Calculated properties

ωB97M-V//r²SCAN+rVV10 run on methylated a-SiO2 (SiOCH model) with 2.8 Si-CH3 and 1.4 OH per nm², reaction O-H* + Ru(EtCp)2 → O-Ru(EtCp)* + EtCpH (Ru(EtCp)2 = bis(ethylcyclopentadienyl)ruthenium) at a full inhibitor layer of (tert-butyl)(dimethylamino)dimethylsilane (bound by SiMe2(tBu)(NMe2) + H* → SiC6H15* + C2H7N; 0.7 per nm²), lateral cell area: 1.45 nm² (remark: not checked against measurements; one patch of a glass that a learned potential made; the slab may have a lower form) finished: saddle-point energy relative to the isolated reactants = 1.98 eV, activation barrier from the adsorbed state = 2.91 eV, increase in TS energy caused by the inhibitor, relative to the uninhibited surface, each at its best site = 0.53 eV, ΔE_r for forming the adsorbed products from the non-interacting reactants = 1.12 eV, reaction energy from the separated reactants to the separated products = 2.47 eV
optB88-vdW//r²SCAN+rVV10 run on Ru(0001) (clean surface), reaction Ru(EtCp)(dmpd) → C14H19Ru* + H* (by C-H scission; Ru(EtCp)(dmpd) = (2,4-dimethylpentadienyl)(ethylcyclopentadienyl)ruthenium) at a full inhibitor layer of trimethoxy(propyl)silane (bound by Si(nPr)(OMe)3 → SiC6H15O3* + ½ H2; 1.9 per nm²), less one molecule per cell,, lateral cell area: 1.57 nm² (remark: not checked against measurements) finished: saddle-point energy relative to the isolated reactants = -0.94 eV, activation barrier from the adsorbed state = 0.25 eV, increase in TS energy caused by the inhibitor, relative to the uninhibited surface, each at its best site = 0.11 eV, ΔE_r for forming the adsorbed products from the non-interacting reactants = -1.57 eV